Calculated properties

* amorphous SiO2 surface with 4.1 OH groups per nm², band of the antisymmetric C-H stretch of CH2 bonded to C and N (mixed with the symmetric C-H stretch of CH3 bonded to C; 2 modes per cell) at the reacting site after the step O-H* + O-Hf(NEtMe)3* → (O)2Hf(NEtMe)2* + HNEtMe (earlier: Hf(NEtMe)4 binds at O-H and loses NEtMe as HNEtMe), cell area 1.5 nm²: r2SCAN+rVV10 (remark: such values missed their lab check in r2SCAN+rVV10; one small patch, and a learned potential made the glass; the product may have lower forms) intensity-weighted centroid of the harmonic frequencies 3022 1/cm, anharmonic vibrational frequency in the Morse approximation 2893 1/cm, harmonic wavenumber ν̃ of the deuterated analogue (D instead of H) 2206 1/cm
* silicon (Si), indium hopping between interstitial positions, path: the lowest for long-range travel, charge +1: DFT (r2SCAN) activation barrier for hopping 0.98 eV
* OH-terminated amorphous HfO2 (6.7 OH nm⁻²), reaction O-H* + Hf(NMe2)4 → O-Hf(NMe2)3* + HNMe2 (Hf(NMe2)4 = tetrakis(dimethylamido)hafnium) at a full inhibitor layer of pyrrole (bound by pyrrole + OH* → C4H4N* + H2O; 3.3 per nm²), 1.19 nm² supercell: r2SCAN+rVV10 (remark: not checked against measurements; an unconfirmed saddle; one patch of a glass that a learned potential made) ETS relative to the separated reactants -0.15 eV, reaction barrier from the adsorbed state 0.83 eV, transition-state energy difference between the inhibited and uninhibited surfaces (inhibited − uninhibited, each at its best site) 1.90 eV
* Mo(cht)(CO)2* on a-Si3N4 (4.3 NH2 and 4.3 NH per nm²), formed via Mo(cht)(CO)3 → Mo(cht)(CO)2* + CO, reaction Mo(cht)(CO)2* + H2 → MoH(cht)(CO)2* + H* (with that H on an atom that held the fragment), 1.16 nm² supercell: HSE06-D3(BJ)//r2SCAN+rVV10 (remark: not checked against measurements; a lower path may exist; its edge-sharing tetrahedra may be unusually reactive; one patch of a glass that a learned potential made; the reference surface relaxed to a lower form; the slab has a lower form) ETS relative to the separated reactants 0.98 eV
* polar orthorhombic (Pca21) Hf0.5Zr0.5O2 with Ge on 6.25% of the cation sites, (001) film, +1% epitaxial strain, one Hf15Zr15Ge2O64 SQS supercell: DFT (PBEsol) (remark: not checked against measurements) mean static relative permittivity at constant strain 27.0, out-of-plane static dielectric constant at fixed strain 28.6, orientationally averaged ε∞ 5.27, εaa(0) at fixed strain, a being the long axis 21.2, ε22(0), electronic plus ionic, at fixed strain 31.2, polar-axis (c) static dielectric constant, strain-clamped 28.6
* tungsten disilicide (WSi2) (space group I4/mmm, No. 139), C11b phase, strained along the (110) normal, no lateral cell relaxation: DFT (PBEsol) (remark: past the first instability in r2SCAN) true stress at 12% elongation 36.3 GPa, true stress at 15% elongation 39.9 GPa, true stress at 18% elongation 42.2 GPa, true stress at 21% elongation 43.3 GPa, true stress at 24% elongation 43.4 GPa, true stress at 27% elongation 42.8 GPa
* gaseous Re(OH)3⁻, quartet, anion of: trihydroxorhenium: B2GP-PLYP-D3(BJ)//ωB97X-D3(BJ) relative electronic energy of the doublet state (quartet = 0) 0.07 eV
* hydroxylated α-Al2O3(0001), with 15.3 bridging OH per nm², reaction O-H* + O-TiCl3* → (O)2TiCl2* + HCl (later ligand exchange; following O-H* + TiCl4 → O-TiCl3* + HCl; the grafted Ti is bonded to one O and two OH of the surface), 1.37 nm² cell: RPBE//r2SCAN+rVV10 (remark: r2SCAN+rVV10 missed its lab check on barriers) activation barrier 0.93 eV, barrier for the back reaction of the adsorbed products 0.47 eV, overall barrier height, largest energy difference between any state and a later, higher one, counting desorption 0.93 eV
* hydroxylated rutile SnO2(110), with 4.7 terminal OH and 4.7 bridging OH per nm², after replacing 0.8 OH per nm² by Cl, 1.29 nm² surface cell: r2SCAN+rVV10 (remark: from a provisional projection; sensitive to the slab's thickness) mean ICOHP per Cl–Sn bond, added Cl with 1 Sn neighbours -4.66 eV, mean Cl-Sn bond order (ICOBI) for added Cl bonded to 1 Sn 0.61
* elementary step P2_ads → 2 P_ads at the Al-terminated RuAl(100) surface: harmonic transition-state theory on rev-vdW-DF2 (remark: this method missed its lab check on barriers) log10 k_fwd (s⁻¹) at 200 °C 12.0, log10 k_fwd (s⁻¹) at 300 °C 12.1, log10 k_fwd (s⁻¹) at 400 °C 12.2, base-10 logarithm of the per-site reverse rate constant in s⁻¹ at 300 °C and unit coverages 2.0
* adsorbate-free Ru(0001), Cl atom (bonded to 3 Ru of the surface) of reacted AlMeCl2 (split into CH3AlCl (on Ru) and Cl (on Ru)), at a coverage of 0.99/nm²: PBEsol ΔSCF on r2SCAN+rVV10 geometries (remark: its lab check passed, but had no case like this; other products may be lower) Cl 2p3/2 core-electron binding energy (CEBE) from EF on a scale anchored to one measured line 198.95 eV
* SrHfO3 (perovskite, 8 f.u. cell, 6 Ba in place of Sr), monodomain at 0 K and constant strain, one unstressed quasi-random configuration, SG P2/m, pseudocubic lattice parameters a ≤ b ≤ c: r2SCAN+rVV10 with PBEsol's Born charges and ε∞ (remark: this method missed its lab check; its symmetry isn't settled) average static permittivity ⟨εs⟩ 37.1, a-axis static dielectric constant 37.8, static permittivity εb 38.9, static dielectric tensor component εcc 34.6
* F adatom on the mixed Al/Co-terminated CoAl(110) surface, F coverage 1.5 atoms/nm², lowest-energy site: RPBE on rescaled rev-vdW-DF2 geometries (remark: the same calculation in rev-vdW-DF2 missed its lab check on pure metals) adsorption energy (F taken from gaseous HF minus ½ H2, negative if exothermic) -0.64 eV
* orthorhombic Pca2₁ Hf0.5Zr0.5O2, (011) film, +2% epitaxial strain, one Hf16Zr16O64 SQS supercell: DFT (r2SCAN) (remark: not checked against measurements) mean static relative permittivity at constant strain 26.2, out-of-plane static dielectric constant at fixed strain 27.0, orientationally averaged ε∞ 4.85, εaa(0) at fixed strain, a being the long axis 21.8, ε22(0), electronic plus ionic, at fixed strain 28.4, polar-axis (c) static dielectric constant, strain-clamped 28.5
* gas-phase dissociation RuCp(CO)2⁺ → Ru(CO)2⁺ + Cp: ωB97M-V//ωB97X-D3(BJ) (remark: not checked against measurements) reaction energy for dissociation at 0 K 4.59 eV
* butanal adsorbed on Mo(110), with half a layer of O in threefold hollows (2×1), undissociated, 0.89 molecules/nm²: r2SCAN+rVV10 shortest adsorbate–surface C–Mo distance 2.37 Å, shortest adsorbate–surface O–Mo distance 2.06 Å, largest C-O bond length change, adsorbed minus free molecule 0.193 Å, largest change in C-C bond length on adsorption 0.012 Å